DFT results

Crystal & Symmetry & Method & Remark & Result \\
\hline
Pt2NiSi3 & R3m & r2SCAN+rVV10 & - & formation energy -0.44 eV per atom \\
monoclinic ReOF4 & C2/c & rVV10 & doubtful: two programs disagree under rVV10 & largest spin moment on one atom 0.430 μB \\
tetragonal PbGeS2 & P4/mmm & LAK & - & formation energy -0.34 eV per atom \\
Ti4Co2AuIn4 & P2/m & SevenNet-l3i5 (machine-learned potential) & - & formation energy -0.35 eV per atom \\